We ran all-electron r²SCAN ΔSCF on r²SCAN+rVV10 geometries on a Ge atom (bonded to 4 I) of gaseous germanium tetraiodide (GeI4) (isolated molecule) and found that its Ge 3d5/2 chemical shift referenced to the germanium atom bonded to 4 H in the free GeH4 molecule is 1.16 eV.
We ran rev-vdW-DF2 on the band of the symmetric N-C stretch of CH3 bonded to N (one mode per cell) at the reacting site before the step O-H* + (O)2Hf(C5H5)(NMe2)* → (O)3Hf(C5H5)* + HNMe2 (earlier: HfCp(NMe2)3 binds at O-H and loses NMe2 as HNMe2, then the grafted group loses NMe2 as HNMe2 to another O-H) on amorphous SiO2 with 4.1 OH per nm² (1.5 nm² cell) (remark: not checked against measurements; one small patch, and a learned potential made the glass) and found that its per-cell infrared absorption intensity for light polarized normal to the surface is 4.8 km/mol.
We ran DFT-HSE06 on Fe at an interstitial site (Fe_{i}) in B-Nb2O5 (remark: a lower state may be missing; less sure for a partly filled d or f shell; the host's gap is unsure; this method missed its lab check) and found that its (2+/3+) defect level above the top of the valence band is 2.60 eV, its (2+/3+) defect level below the bottom of the conduction band is 1.48 eV, its (+/2+) defect level above the top of the valence band is 3.75 eV, its (+/2+) defect level below the bottom of the conduction band is 0.33 eV, its (0/+) defect level above the top of the valence band is 4.02 eV and its (0/+) defect level below the bottom of the conduction band is 0.06 eV.
We ran HSE06 on r²SCAN geometries on an O atom (bonded to 2 Ga and 1 Zn; 3.13 Å from the defect) at an O vacancy (charge 0; the missing O was bonded to 2 Ga and 1 Zn; nearest metals Ga at 1.7 Å, Zn at 1.7 Å, Ga at 2.4 Å, Ga at 3.2 Å and Ga at 3.5 Å) in amorphous ternary oxide containing gallium and zinc in a mole ratio of 2 to 1 (remark: such values missed their lab check; a learned potential made the glass) and found that its NQCC C_Q for ¹⁷O is 5.26 MHz.
When the gas-phase ion-pair formation e⁻ + Mn(OH)(hfac) → Mn(OH)⁺ + hfac⁻ + e⁻ (hfac: hexafluoroacetylacetonato) is calculated with ωB97M-V//ωB97X-D3(BJ) (remark: not checked against measurements), the thermochemical reaction threshold ΔE(0 K) is 8.08 eV.
We ran HSE06 on r²SCAN geometries on BP (F-43m) with Mg on 6.25% of the B sites (2.7×10²¹ cm⁻³) (periodic array of neutral dopants, at the undoped r2SCAN lattice, no spin-orbit coupling) (remark: not checked against measurements; its carriers are neither clearly free nor bound) and found that its CBM shift upon doping, with host-core alignment is 0.176 eV, its fraction of spectral weight preserved at the conduction band edge is 88 % and its Mg contribution to the conduction band minimum is 1.7 %.
We ran r²SCAN on HSE06 geometries on F on O's site next to Li on Ga's site in β-Ga2O3 (C2/m) (charge +2, spin 3/2, on the Ga site with 4 O at a mean 1.84 Å and the O site with 4 Ga at a mean 2.01 Å, about Cs symmetry, nucleus: O with 1 Li at 1.89 Å and 2 Ga at 1.89 to 2.02 Å, 2.99 Å from the atom with the most spin, mean of 2 alike) (remark: the ground state is unsure) and found that its ¹⁷O quadrupolar coupling constant C_Q is -10.8 MHz and its spin density integrated over the atom's Voronoi cell is 0.750 electrons.
We ran ωB97M-V//ωB97X-D3(BJ) on the gas-phase dissociative ionization e⁻ + MgCp2(NH3) → MgCp(NH3) + Cp⁺ + 2 e⁻ (remark: not checked against measurements) and found that its thermochemical reaction threshold ΔE(0 K) is 11.82 eV.
We ran ωB97M-V/SMD//B3LYP-D4 on Ge–Si bond cleavage in Ge(OH)3-SiH3 (a cluster model of SiGe) by HF together with H3O⁺ in aqueous solution (3 further explicit waters, etchant at 1 mol/L, its parts already together, associative path) (remark: this method missed its lab check; the change with temperature is unreliable; ωB97M-V's barriers for Ge and SiGe are far above those from measured etch rates) and found that its Gibbs energy of activation at 80 °C taken as the largest increase from the reactants or any preceding minimum on or off the reaction path is 204.2 kJ mol⁻¹ and its common logarithm of the transition-state theory (TST) rate per bond per second with 1 molar pre-associated etchant at 80 °C is -17.3.
When the Cd-F pair (CdGa–FN) in GaN (charge -1) is calculated with DFT-r2SCAN (remark: such values missed their lab check, which had only other elements), the initial-state Ga 2p core-level shift ΔE_B with respect to the perfect crystal for the atom at 3.5 Å from the defect centre is -0.25 eV, the initial-state Ga 2p core-level shift ΔE_B with respect to the perfect crystal for the atom at 3.7 Å from the defect centre is -0.51 eV and the initial-state Ga 2p core-level shift ΔE_B with respect to the perfect crystal for the atom at 4.2 Å from the defect centre is -0.54 eV.
When a shorted capacitor of wurtzite Al0.86Sc0.14N (0001) between Mo-ended MoN(0001) electrodes (8 cation planes thick, ordered alloy with zigzag chains of the rarer cation, NiAs-type MoN strained to fit the film, abrupt single-domain model) is calculated with HSE06 band edges on the r²SCAN+rVV10 line-up (remark: this method missed its lab check), the n-type SBH (polarization away from the interface) is 1.82 eV, the electron barrier height for polarization directed toward the interface is 2.41 eV, the hole barrier height for polarization directed away from the interface is 3.03 eV and the Schottky barrier for holes Φ_Bp (P toward the contact) is 2.44 eV.
When an ordered monolayer of the thiol C18H38S (R-SH → RS* + ½ H2, R = octadecyl) on (111) face of bare nickel (4.81 molecules per nm², 1 per cell) is calculated with optB88-vdW on rev-vdW-DF2 geometries (remark: this kind of calculation missed its lab check; such changes were mostly too negative; noisy by about 0.05 eV), the coating-induced work function change is -1.80 eV.
When Au at an interstitial site (Au_{i}) in theta-Al2O3 (in the lowest form on its migration path) is calculated with DFT-r2SCAN (remark: a rival form or path lies close; not checked against measurements), the relaxation volume at charge +1, Fermi level at the top of the valence band is 20.3 Å^3 and the relaxation volume ΔV_rel of the +1 charge state, Fermi energy at the conduction band edge is 27.4 Å^3.
We ran DFT-r2SCAN on an ordered alloy with As on 1 of 16 Ge sites in Ge (Fd-3m) (neutral Ge15As cell of symmetry F-43m, in shear on (111) along [11-2], other stresses relaxed) and found that its stored elastic energy under 21% shear deformation is 74.1 meV/atom, its stored elastic energy under 24.5% shear deformation is 98.9 meV/atom, its stored elastic energy under 28% shear deformation is 125.8 meV/atom, its stored elastic energy under 31.5% shear deformation is 153.8 meV/atom, its stored elastic energy under 33.2% shear deformation is 167.9 meV/atom and its stored elastic energy under 35% shear deformation is 182.1 meV/atom.
We ran ωB97X-D3(BJ) on the ligand redistribution WO2Cl2(g) + Al(C2H5)3(g) → WO2(C2H5)Cl(g) + Al(C2H5)2Cl(g) and found that its reaction entropy change ΔS at 298 K and a pressure of 1 bar is 12.0 J/(mol K) and its zero-point energy correction to the reaction enthalpy is 2.1 kJ mol⁻¹.
When the Au-In pair (AuSi–InSi) in Si (charge 0, spin 1, about C3v symmetry) is calculated with PBEsol on HSE06 geometries (remark: the ground state is unsure), the integrated spin density summed over all Au sites is 0.25 electrons, the integrated spin density summed over all In sites is 0.03 electrons and the integrated spin density summed over all Si sites is 1.72 electrons.
When substitutional Mn on Ti sites at the (131) twin boundary of C54-TiSi2 (one solute atom per 0.73 nm², with a the shortest axis and c the longest) is calculated with DFT-r2SCAN (remark: not checked against measurements), the lowest segregation energy, referenced to a substitutional site in bulk TiSi2 (negative values favour segregation) is -0.30 eV.
When the polar Pca2₁ phase of HfO2 with 6.25 cat.% Al and 6.25 cat.% Ta ((001) film at 0% biaxial strain, one quasi-random Hf28Al2Ta2O64 cell, uniform polarization reversal through the tetragonal structure) is calculated with DFT-r2SCAN (remark: not checked against measurements; the tetragonal structure is distorted), the total energy change on polarization reversal with the dopant configuration frozen is 2.1 meV per formula unit and the P_s = ΔP/2 along the c axis is 46.0 μC/cm2.
When a Zn atom (bonded to 4 O; 3.68 Å from the defect) at interstitial H (charge -1; as H on metal; nearest metals Zn at 1.7 Å, In at 1.9 Å, Zn at 2.6 Å, In at 3.2 Å and In at 3.3 Å) in amorphous In-Ga-Zn oxide (In:Ga:Zn = 5:1:3) is calculated with LAK on r²SCAN geometries (remark: such values missed their lab check; a learned potential made the glass; usually not the lowest form at this charge; includes a lasting rearrangement of the glass), the electric quadrupole interaction constant C_Q(⁶⁷Zn) is 22.2 MHz.
We ran DFT-HSE06 on interstitial H near the interface of Si2N2O on Si(001) (4.5 Å into the amorphous Si2N2O from interface 2, bonded to 1 N at charge +1, bonded to 1 N at charge -1) (remark: one site in one model; one charge is only metastable; its rebonding leaves an atom further out short of a bond; the H stays a proton, with its electrons on the stack's own atoms; its depth differs with its charge; this method missed its lab check; includes rebonding) and found that its 1D configuration coordinate offset ΔQ, charge states +1/-1 is 11.0 amu^½ Å.
When Fe substituting for Zn (FeZn) in ZnTe (net spin 4 μB at charge 0 and 3 μB at charge -1) is calculated with DD-r²SCAN (remark: such values missed their lab check), the reorganisation energy λ for q = 0, starting at the q = -1 equilibrium geometry is 0.14 eV, the Huang–Rhys factor S for relaxation in charge state 0 from the geometry of charge state -1 is 8.2, the energy of the effective phonon mode at charge 0, 1D configuration coordinate for the 0/-1 transition is 15 meV, the reorganisation energy λ for q = -1, starting at the q = 0 equilibrium geometry is 0.14 eV, the Huang–Rhys factor S for relaxation in charge state -1 from the geometry of charge state 0 is 8.1 and the energy of the effective phonon mode at charge -1, 1D configuration coordinate for the 0/-1 transition is 16 meV.
When an O atom (neighbours Zn at 1.84 Å (which has 3 O), Ga at 1.94 Å (5 O), In at 2.19 Å (6 O); 2.63 Å from the defect) at interstitial H (charge -1; as H on metal; nearest metals Zn at 1.8 Å, In at 2.0 Å, Zn at 2.0 Å, Ga at 3.1 Å and Zn at 3.6 Å) in amorphous oxide with a metal composition of In:Ga:Zn = 1:3:2 is calculated with LAK on r²SCAN geometries (remark: such values missed their lab check; a learned potential made the glass; usually not the lowest form at this charge; includes a lasting rearrangement of the glass; the sign means little, as η is near 1), the NQCC C_Q for ¹⁷O is -3.89 MHz and the quadrupolar asymmetry parameter η_Q is 0.87.
We ran rev-vdW-DF2 on r²SCAN+rVV10 geometries on one triplet O2 molecule in Ta2O5 with an amorphous structure (at one cell's lowest site, centred 2.45 Å from the nearest atom of the undisturbed glass, closest contact O to O 2.60 Å) (remark: not checked against measurements; a learned potential made the glass; the search can miss sites where the gas takes an electron or reacts) and found that its solution energy (relative to the free gas, negative if bound) is 0.18 eV.
When Sn on N's site in TiN (Fm-3m) is calculated with optB86b-vdW on r²SCAN geometries (remark: not checked against measurements), the solution energy of Sn relative to bulk Sn and N2 is 11.27 eV.